Simulation summary

r2SCAN meta-GGA predicts that SrEuAu₄Sn₄ in P4mm has an E_f of -0.59 eV per atom.
r2SCAN meta-GGA gives KMnCl₃ in Pm-3m (P = 4 GPa) a total magnetic moment per atom of 0.00 Bohr magnetons per atom.